Computed values

crystal & space group & case & method & remark & result \\
\hline
Co$_{2}$ZnSe$_{4}$ & Fd$\bar{3}$m & n-type carriers & HSE06+SOC & - & peak relaxation-time-normalized power factor at 300 K 32 ×10¹⁰ W/(m K² s); peak relaxation-time-normalized power factor at 600 K 79 ×10¹⁰ W/(m K² s); peak relaxation-time-normalized power factor at 900 K 120 ×10¹⁰ W/(m K² s) \\
ZnHfPN & R$\bar{3}$m & n-type carriers & r2SCAN+SOC & The undoped crystal's own electrons and holes change the coefficient by 10 μV/K or more up to 10¹⁹ per cm³ at 600 K and up to 10²⁰ at 900 K, and the second set's often at heavier doping and lower temperature too. Those values, of which some even have their sign reversed, hang on the gap, and on giving electrons and holes the same relaxation time. r2SCAN usually makes a gap too narrow. HSE06 gives these bands a gap of 0.78 eV & peak relaxation-time-normalized power factor at 300 K 14 ×10¹⁰ W/(m K² s); peak relaxation-time-normalized power factor at 600 K 28 ×10¹⁰ W/(m K² s); peak relaxation-time-normalized power factor at 900 K 40 ×10¹⁰ W/(m K² s) \\
BiAsSe3 & P21/m & electrons & r2SCAN+SOC & The undoped crystal's own electrons and holes change the coefficient by 10 μV/K or more up to 10¹⁸ per cm³ at 300 K, up to 10¹⁹ at 600 K and up to 10²⁰ at 900 K, and the second set's often at heavier doping and lower temperature too. Those values, of which some even have their sign reversed, hang on the gap, and on giving electrons and holes the same relaxation time. r2SCAN usually makes a gap too narrow. HSE06 gives these bands a gap of 0.30 eV & peak relaxation-time-normalized power factor at 300 K 7.1 ×10¹⁰ W/(m K² s); peak relaxation-time-normalized power factor at 600 K 16 ×10¹⁰ W/(m K² s); peak relaxation-time-normalized power factor at 900 K 23 ×10¹⁰ W/(m K² s) \\
Au$_{2}$TeS & Cm & n-type carriers & HSE06+SOC & - & (S²σ/τ)_max at T = 900 K subject to abs(S) ≥ 100 μV/K 29 ×10¹⁰ W/(m K² s) \\
AlGaCu$_{2}$Te$_{4}$ & I$\bar{4}$2m & n-type carriers & r2SCAN+SOC & The undoped crystal's own electrons and holes change the coefficient by 10 μV/K or more up to 10¹⁸ per cm³ at 600 K and up to 10¹⁹ at 900 K, and the second set's often at heavier doping and lower temperature too. Those values hang on the gap, and on giving electrons and holes the same relaxation time. r2SCAN usually makes a gap too narrow. HSE06 gives these bands a gap of 0.88 eV & peak relaxation-time-normalized power factor at 300 K 4.1 ×10¹⁰ W/(m K² s); peak relaxation-time-normalized power factor at 600 K 14 ×10¹⁰ W/(m K² s); peak relaxation-time-normalized power factor at 900 K 29 ×10¹⁰ W/(m K² s) \\
SnPtTe & Pca2$_{1}$ & holes in the valence band & HSE06+SOC & - & (S²σ/τ)_max at T = 300 K subject to abs(S) ≥ 100 μV/K 22 ×10¹⁰ W/(m K² s) \\
BaTaO2N & P4/mmm & electrons & HSE06+SOC & - & peak relaxation-time-normalized power factor at 300 K 11 ×10¹⁰ W/(m K² s); peak relaxation-time-normalized power factor at 600 K 37 ×10¹⁰ W/(m K² s); peak relaxation-time-normalized power factor at 900 K 72 ×10¹⁰ W/(m K² s) \\
farringtonite Mg$_{3}$P$_{2}$O$_{8}$ & P2$_{1}$/c & n-type carriers & HSE06+SOC & - & peak relaxation-time-normalized power factor at 300 K 3.0 ×10¹⁰ W/(m K² s); peak relaxation-time-normalized power factor at 600 K 8.3 ×10¹⁰ W/(m K² s); peak relaxation-time-normalized power factor at 900 K 15 ×10¹⁰ W/(m K² s) \\
chalcopyrite AgAlSe2 & I-42d & holes & HSE06+SOC & - & peak relaxation-time-normalized power factor at 300 K 17 ×10¹⁰ W/(m K² s); peak relaxation-time-normalized power factor at 600 K 36 ×10¹⁰ W/(m K² s); peak relaxation-time-normalized power factor at 900 K 45 ×10¹⁰ W/(m K² s) \\
CsBr$_{3}$ & Pnma & holes in the valence band & r2SCAN+SOC & - & peak relaxation-time-normalized power factor at 300 K 10 ×10¹⁰ W/(m K² s); peak relaxation-time-normalized power factor at 600 K 11 ×10¹⁰ W/(m K² s); peak relaxation-time-normalized power factor at 900 K 9.2 ×10¹⁰ W/(m K² s) \\
Ba3In2O5Te & P4/mmm & holes & r2SCAN+SOC & The undoped crystal's own electrons and holes change the coefficient by 10 μV/K or more up to 10¹⁹ per cm³ at 300 K, up to 10²⁰ at 600 K and up to 10²⁰ at 900 K, and the second set's often at heavier doping and lower temperature too. Those values, of which some even have their sign reversed, hang on the gap, and on giving electrons and holes the same relaxation time. r2SCAN usually makes a gap too narrow. HSE06 gives these bands a gap of 0.42 eV & peak relaxation-time-normalized power factor at 300 K 11 ×10¹⁰ W/(m K² s); peak relaxation-time-normalized power factor at 600 K 24 ×10¹⁰ W/(m K² s); peak relaxation-time-normalized power factor at 900 K 35 ×10¹⁰ W/(m K² s) \\
CaAu2SnS4 & I222 & electrons & r2SCAN+SOC & - & peak relaxation-time-normalized power factor at 300 K 3.2 ×10¹⁰ W/(m K² s); peak relaxation-time-normalized power factor at 600 K 7.8 ×10¹⁰ W/(m K² s); peak relaxation-time-normalized power factor at 900 K 12 ×10¹⁰ W/(m K² s) \\
C$_{16}$H$_{14}$CdN$_{6}$S$_{4}$ & P$\bar{1}$ & holes in the valence band & HSE06+SOC & The holes are so heavy that they may hop rather than move in bands, which the calculation assumes & peak relaxation-time-normalized power factor at 300 K 4.0 ×10¹⁰ W/(m K² s); peak relaxation-time-normalized power factor at 600 K 5.2 ×10¹⁰ W/(m K² s); peak relaxation-time-normalized power factor at 900 K 5.2 ×10¹⁰ W/(m K² s) \\
BaCaTe4 & P4/nbm & electrons & r2SCAN+SOC & The undoped crystal's own electrons and holes change the coefficient by 10 μV/K or more up to 10¹⁹ per cm³ at 600 K and up to 10²⁰ at 900 K, and the second set's often at heavier doping and lower temperature too. Those values hang on the gap, and on giving electrons and holes the same relaxation time. r2SCAN usually makes a gap too narrow. HSE06 gives these bands a gap of 0.80 eV & peak relaxation-time-normalized power factor at 300 K 43 ×10¹⁰ W/(m K² s); peak relaxation-time-normalized power factor at 600 K 110 ×10¹⁰ W/(m K² s); peak relaxation-time-normalized power factor at 900 K 150 ×10¹⁰ W/(m K² s) \\
SnCu$_{2}$Te$_{3}$ & Imm2 & holes in the valence band & HSE06+SOC & - & (S²σ/τ)_max at T = 600 K subject to abs(S) ≥ 100 μV/K 14 ×10¹⁰ W/(m K² s); (S²σ/τ)_max at T = 900 K subject to abs(S) ≥ 100 μV/K 29 ×10¹⁰ W/(m K² s) \\
zinc-blende GaSb & F-43m & electrons & HSE06+SOC & - & peak relaxation-time-normalized power factor at 300 K 13 ×10¹⁰ W/(m K² s); peak relaxation-time-normalized power factor at 600 K 48 ×10¹⁰ W/(m K² s); peak relaxation-time-normalized power factor at 900 K 100 ×10¹⁰ W/(m K² s) \\
IrCaNaH$_{6}$ & F$\bar{4}$3m & holes in the valence band & r2SCAN+SOC & The holes are so heavy that they may hop rather than move in bands, which the calculation assumes & peak relaxation-time-normalized power factor at 300 K 6.2 ×10¹⁰ W/(m K² s); peak relaxation-time-normalized power factor at 600 K 4.3 ×10¹⁰ W/(m K² s); peak relaxation-time-normalized power factor at 900 K 3.2 ×10¹⁰ W/(m K² s) \\
PbSr$_{2}$ & Pnma & holes in the valence band & r2SCAN+SOC & The undoped crystal's own electrons and holes change the coefficient by 10 μV/K or more up to 10¹⁹ per cm³ at 600 K and up to 10²⁰ at 900 K, and the second set's often at heavier doping and lower temperature too. Those values, of which some even have their sign reversed, hang on the gap, and on giving electrons and holes the same relaxation time. r2SCAN usually makes a gap too narrow. HSE06 gives these bands a gap of 0.12 eV & peak relaxation-time-normalized power factor at 300 K 4.4 ×10¹⁰ W/(m K² s); peak relaxation-time-normalized power factor at 600 K 9.4 ×10¹⁰ W/(m K² s); peak relaxation-time-normalized power factor at 900 K 12 ×10¹⁰ W/(m K² s) \\
HfZrGe2O8 & I-4m2 & holes & HSE06+SOC & - & peak relaxation-time-normalized power factor at 300 K 30 ×10¹⁰ W/(m K² s); peak relaxation-time-normalized power factor at 600 K 54 ×10¹⁰ W/(m K² s); peak relaxation-time-normalized power factor at 900 K 65 ×10¹⁰ W/(m K² s) \\
ZnMgSeS & P3m1 & holes in the valence band & HSE06+SOC & - & peak relaxation-time-normalized power factor at 300 K 5.2 ×10¹⁰ W/(m K² s); peak relaxation-time-normalized power factor at 600 K 19 ×10¹⁰ W/(m K² s); peak relaxation-time-normalized power factor at 900 K 36 ×10¹⁰ W/(m K² s) \\
Ag4SiO4 & P42/n & electrons & HSE06+SOC & - & peak relaxation-time-normalized power factor at 300 K 3.7 ×10¹⁰ W/(m K² s); peak relaxation-time-normalized power factor at 600 K 10 ×10¹⁰ W/(m K² s); peak relaxation-time-normalized power factor at 900 K 18 ×10¹⁰ W/(m K² s) \\
langasite-type NbGa$_{3}$Ba$_{3}$Si$_{2}$O$_{14}$ & - & n-type carriers & r2SCAN+SOC & - & peak relaxation-time-normalized power factor at 300 K 11 ×10¹⁰ W/(m K² s); peak relaxation-time-normalized power factor at 600 K 20 ×10¹⁰ W/(m K² s); peak relaxation-time-normalized power factor at 900 K 22 ×10¹⁰ W/(m K² s) \\
Cu$_{6}$La$_{4}$CaS$_{10}$ & P$\bar{1}$ & holes in the valence band & HSE06+SOC & - & (S²σ/τ)_max at T = 300 K subject to abs(S) ≥ 100 μV/K 6.1 ×10¹⁰ W/(m K² s) \\
Ba$_{3}$Te$_{2}$O$_{9}$ & P6$_{3}$/mmc & n-type carriers & HSE06+SOC & - & peak relaxation-time-normalized power factor at 300 K 2.6 ×10¹⁰ W/(m K² s); peak relaxation-time-normalized power factor at 600 K 7.4 ×10¹⁰ W/(m K² s); peak relaxation-time-normalized power factor at 900 K 12 ×10¹⁰ W/(m K² s) \\